compound & symmetry & case & method & result \\
\hline
SrCuRuGe2 & I-4m2 & - & GGA-PBEsol & product of resistivity and electron mean free path in the ab plane 11.69 10⁻¹⁶ Ω m²; ρλ figure of merit for c-axis transport 21.26 10⁻¹⁶ Ω m²; Poisson's ratio ν$_H$ in the Hill approximation 0.291; isotropic aggregate V$_P$ 4.364 km s⁻¹; speed of sound (shear waves, polycrystal) 2.370 km s⁻¹; θ$_D$^el 298.3 K \\
tetragonal NbPt$_2$Cu & P4/mmm, no. 123 & - & r²SCAN & product of resistivity and electron mean free path in the ab plane 8.954 10⁻¹⁶ Ω m²; ρλ figure of merit for c-axis transport 5.324 10⁻¹⁶ Ω m² \\
rhombohedral ZnScS$_2$ & R-3m, no. 166 & - & r²SCAN & product of resistivity and electron mean free path in the ab plane 20.91 10⁻¹⁶ Ω m²; ρλ figure of merit for c-axis transport 15.45 10⁻¹⁶ Ω m² \\
tetragonal CaMgZn & I4mm, no. 107 & using the CaMgCu cell parameters & r²SCAN & product of resistivity and electron mean free path in the ab plane 12.98 10⁻¹⁶ Ω m²; ρλ figure of merit for c-axis transport 11.46 10⁻¹⁶ Ω m² \\
rhombohedral IrRh & R-3m, no. 166 & - & r²SCAN & product of resistivity and electron mean free path in the ab plane 3.575 10⁻¹⁶ Ω m²; ρλ figure of merit for c-axis transport 3.848 10⁻¹⁶ Ω m² \\
VRh2Ga & P4/mmm & - & r²SCAN & product of resistivity and electron mean free path in the ab plane 8.495 10⁻¹⁶ Ω m²; ρλ figure of merit for c-axis transport 8.000 10⁻¹⁶ Ω m² \\
tetragonal TiSb$_2$ & I4/mmm, no. 139 & - & GGA-PBEsol & product of resistivity and electron mean free path in the ab plane 11.08 10⁻¹⁶ Ω m²; ρλ figure of merit for c-axis transport 11.03 10⁻¹⁶ Ω m² \\
cubic Nb & Im-3m, no. 229 & biaxial ε$_∥$ = +1%, (001) plane & GGA-PBEsol & product of resistivity and electron mean free path in the ab plane 3.894 10⁻¹⁶ Ω m²; ρλ figure of merit for c-axis transport 3.780 10⁻¹⁶ Ω m²; E$_{strained}$ − E$_{unstrained}$ 2.833 meV per atom; average in-plane stress (tensile positive) 2.324 GPa \\